1. Ni3CuAl4 [Im-3m, no. 229], Zn replacing Al (Zn_Al), 1 in every 16 substituted: DFT-r2SCAN a 5.764 Å, average distance from the dopant site to its 8 nearest neighbors 2.517 Å, change in cell volume per atom -0.129 %
2. Ag5Al7 [Pm, no. 6]: DFT-r2SCAN a 6.155 Å, unit-cell parameter b 3.895 Å, c-axis length 8.788 Å
3. Sc7Ge2Te2 [Imm2, no. 44]: DFT-r2SCAN a 4.004 Å, unit-cell parameter b 13.87 Å, c-axis length 8.870 Å, crystallographic density Dx 4.821 g/cm3, nearest-neighbor distance averaged over all atoms 2.798 Å, closest atom–atom distance 2.720 Å
4. MgCd3Se2Te2 [P3m1, no. 156]: DFT-r2SCAN a 4.466 Å, c-axis length 29.17 Å
5. Hf4GaGeC2 [P-6m2], F substituting for C, 1 in 8: DFT-r2SCAN a 3.285 Å, c-axis length 13.71 Å, average distance from the dopant site to its 6 nearest neighbors 2.399 Å, change in cell volume per atom 0.058 %
6. Hf4S4SeTe3 [P3m1]: r2SCAN+D3(BJ) a 3.752 Å, c-axis length 25.22 Å
7. W3MoSe6Te2 [Cm, no. 8], I replacing Te (I_Te), 1 in every 4 substituted: r2SCAN+rVV10 a 6.687 Å, unit-cell parameter b 27.06 Å, c-axis length 3.353 Å, average distance from the dopant site to its 3 nearest neighbors 2.775 Å, change in cell volume per atom -0.646 %
8. Fe5CoNi4 [P4/mmm, no. 123], Zn replacing Fe (Zn_Fe) (site 2 of 3), 10% Zn substitution: DFT-PBEsol a 2.489 Å, c-axis length 17.50 Å, average distance from the dopant site to its 12 nearest neighbors 2.486 Å, change in cell volume per atom 0.684 %
9. Ag3Cu [P-6m2]: DFT-r2SCAN a 2.832 Å, c-axis length 9.195 Å, crystallographic density Dx 10.06 g/cm3, nearest-neighbor distance averaged over all atoms 2.738 Å, closest atom–atom distance 2.707 Å
10. Pb4SnS3Se2 [Imm2, no. 44], Bi replacing Pb (Bi_Pb) (site 4 of 4), 1 in every 12 substituted: DFT-r2SCAN a 4.276 Å, unit-cell parameter b 6.042 Å, c-axis length 21.21 Å, average distance from the dopant site to its 6 nearest neighbors 2.948 Å, change in cell volume per atom -0.010 %
11. Na3Ca3InP4 [P63mc, no. 186], Sn replacing In (Sn_In), 1 in every 4 substituted: DFT-r2SCAN a 9.374 Å, c-axis length 7.087 Å, average distance from the dopant site to its 4 nearest neighbors 2.530 Å, change in cell volume per atom 0.169 %
12. Cd5Zn3S3Se5 [P3m1, no. 156], Te replacing S (Te_S) (site 1 of 3), 1 in every 9 substituted: DFT-r2SCAN a 4.138 Å, c-axis length 27.57 Å, average distance from the dopant site to its 4 nearest neighbors 2.713 Å, change in cell volume per atom 1.474 %
13. Ti4FeRh [P4/mmm, no. 123]: DFT-r2SCAN a 3.016 Å, c-axis length 9.658 Å, crystallographic density Dx 6.621 g/cm3, nearest-neighbor distance averaged over all atoms 2.617 Å, closest atom–atom distance 2.575 Å
14. LiGaMn2O6 [R3, no. 146]: DFT-r2SCAN a 4.892 Å, c-axis length 13.15 Å
15. CuSiO3 [Pmma], Ge substituting for Cu, 1 in 6: r2SCAN+D3(BJ) (remark: not the ground state) a 9.629 Å, unit-cell parameter b 2.824 Å, c-axis length 4.671 Å, average distance from the dopant site to its 4 nearest neighbors 2.064 Å, change in cell volume per atom 10.71 %
16. RuSn2 [I4/mcm, no. 140], W replacing Sn (W_Sn), 6.25% W substitution: DFT-r2SCAN a 6.343 Å, c-axis length 5.776 Å, average distance from the dopant site to its 15 nearest neighbors 3.190 Å, change in cell volume per atom -1.069 %